compound & symmetry & system & theory & remark & result \\
\hline
LuN & I4/mmm & Hf substituting for Lu, under -0.8% of biaxial strain in the (001) plane, 6.25% Hf & DFT (PBEsol) & - & electronic density of states near the Fermi level (within about 0.4 eV) 0.063 states/eV per atom \\
ZrSiO4 & F-43m & (110) surface, 11.7 Å film & DFT (PBEsol) & - & ionization energy 5.53 eV \\
Co$_{4}$PdPtNi$_{8}$ & P2/m, No. 10 & - & DFT (PBE) & - & atomic volume 11.7 Å3/atom \\
HfZr$_{2}$TiO$_{8}$ & P2, No. 3 & N$_\text{O}$ center (site 2 of 4), 1 out of 32 & SevenNet-l3i5 (machine-learned potential) & - & substitution energy E$_{sub}$ 4.92 eV \\
GeSi$_{2}$ & C2/m, No. 12 & - & DFT (PBEsol) & - & lattice parameter a 20.27 Å; length of lattice vector b 3.899 Å; c 6.759 Å \\
TiTaO$_{4}$ & I4$_{1}$md, No. 109 & Co$_\text{Ti}$ center, 1 out of 6 & r2SCAN meta-GGA & - & electronic density of states near the Fermi level (within about 0.4 eV) 0.239 states/eV per atom; spin polarization near E$_{F}$ 55.77 %; total magnetization of the cell 6.91 Bohr magnetons; largest atomic spin magnetic moment 2.533 Bohr magnetons \\
barium germanate (BaGeO$_{3}$) & P2$_{1}$2$_{1}$2$_{1}$, No. 19 & (001) facet, 19.3 Å thick film & LAK & - & ionization energy 5.48 eV \\
(11-20) Hf$_{2}$PtNiGe$_{2}$ surface & R3m, No. 160 & 8.4 Å thick film & DFT (PBE) & doubtful: it includes the strain energy of another functional's geometry & surface energy 1.99 J m-2 \\
PZT 50/50 (Pb$_{2}$ZrTiO$_{6}$) & I4mm, No. 107 & - & DFT (PBE) & - & lattice parameter a 5.624 Å; c 9.206 Å \\
PtPdSi2 & P21/m & under -3% of biaxial strain in the (010) plane (on the ordered crystal's own axes) & DFT (PBE) & - & electronic density of states near the Fermi level (within about 0.4 eV) 0.229 states/eV per atom \\
(11-20) ZrSiC$_{2}$ surface & R3m, No. 160 & 5.0 Å thick film & DFT (PBE) & - & surface energy 1.57 J m-2 \\
yttrium platinum bismuthide (YPtBi) & F-43m, No. 216 & neutral Bi$_\text{i}$ center, 24-atom cell, μ$_{i}$ = μ$_{i}$(pure element) & DFT (PBEsol) & - & E$_{f}$ 3.77 eV \\